Q: What does r2SCAN with HSE06's shift give for amorphous Pb50Bi28W10Te12 oxide (remark: a learned potential made the glass)?
A: The calculated Tauc gap is 3.04 eV and the refractive index at 633 nm is 2.263.

Q: What does r2SCAN with HSE06's shift give for melt-quenched amorphous Hf₀.₅Lu₀.₃₉Si₀.₁₁O₀.₇₂N₀.₇₂ (remark: a learned potential made the glass)?
A: The calculated Tauc gap is 3.47 eV and the refractive index at 633 nm is 2.318.

Task: estimate the r2SCAN with HSE06's shift result for amorphous Ca34Si28B22Al16 oxide (remark: a learned potential made the glass).
Answer: calculated Tauc gap 6.46 eV and refractive index at 633 nm 1.630

Q: What does r2SCAN with HSE06's shift give for melt-quenched amorphous Ge₁₈Te₃₂Se₁₈S₃₂ (at.%) (remark: a learned potential made the glass; this method failed a lab check: Tauc gap, between like materials)?
A: The calculated Tauc gap is 1.06 eV.

Task: estimate the r2SCAN with HSE06's shift result for melt-quenched amorphous Ge₂₄Sb₄₆Se₃₀ (at.%) (remark: a learned potential made the glass; this method failed a lab check: Tauc gap, between like materials).
Answer: calculated Tauc gap 0.455 eV

Task: estimate the r2SCAN with HSE06's shift result for amorphous Si51Ca22B14Al13 oxide (remark: a learned potential made the glass).
Answer: calculated Tauc gap 6.94 eV and refractive index at 633 nm 1.556

Q: What does r2SCAN with HSE06's shift give for a-Al-Si-O-N (cation ratio Al:Si = 70:30, N/(N+O) = 0.23) (remark: a learned potential made the glass)?
A: The calculated Tauc gap is 5.35 eV and the refractive index at 633 nm is 1.736.

Q: What does r2SCAN with HSE06's shift give for amorphous Ta50Pb35Ti15 oxide (remark: a learned potential made the glass)?
A: The calculated Tauc gap is 4.04 eV and the refractive index at 633 nm is 2.208.

Q: What does r2SCAN with HSE06's shift give for melt-quenched amorphous ZrO₂–TiO₂ (58 mol% ZrO₂, 42 mol% TiO₂) (remark: a learned potential made the glass)?
A: The calculated Tauc gap is 4.23 eV and the refractive index at 633 nm is 2.314.

Q: What does r2SCAN with HSE06's shift give for melt-quenched amorphous ZnO–GeO₂–WO₃–Al₂O₃ (51.3 mol% ZnO, 25.6 mol% GeO₂, 20.5 mol% WO₃, 2.6 mol% Al₂O₃) (remark: a learned potential made the glass)?
A: The calculated Tauc gap is 4.11 eV and the refractive index at 633 nm is 1.854.

Q: What does r2SCAN with HSE06's shift give for amorphous Al70Si30 oxynitride with 50% N (remark: a learned potential made the glass)?
A: The calculated Tauc gap is 4.64 eV and the refractive index at 633 nm is 1.863.

Q: What does r2SCAN with HSE06's shift give for melt-quenched amorphous Ge₄₇Se₅₃ (at.%) (remark: a learned potential made the glass; this method failed a lab check: Tauc gap, between like materials)?
A: The calculated Tauc gap is 0.990 eV.

Q: What does r2SCAN with HSE06's shift give for melt-quenched amorphous PbO–TiO₂ (50 mol% PbO, 50 mol% TiO₂) (remark: a learned potential made the glass)?
A: The calculated Tauc gap is 3.50 eV.

Q: What does r2SCAN with HSE06's shift give for melt-quenched amorphous Al₂O₃–SiO₂–TiO₂ (53.8 mol% Al₂O₃, 33.8 mol% SiO₂, 12.3 mol% TiO₂) (remark: a learned potential made the glass)?
A: The calculated Tauc gap is 4.61 eV and the refractive index at 633 nm is 1.691.

Task: estimate the r2SCAN with HSE06's shift result for melt-quenched amorphous B₀.₅Si₀.₅O₀.₈₉N₀.₅₇ (remark: a learned potential made the glass).
Answer: calculated Tauc gap 4.99 eV and refractive index at 633 nm 1.635

Task: estimate the r2SCAN with HSE06's shift result for melt-quenched amorphous SiO₂–La₂O₃–Nb₂O₅–Bi₂O₃ (60.1 mol% SiO₂, 16.8 mol% La₂O₃, 13.3 mol% Nb₂O₅, 9.8 mol% Bi₂O₃) (remark: a learned potential made the glass).
Answer: calculated Tauc gap 4.54 eV and refractive index at 633 nm 1.900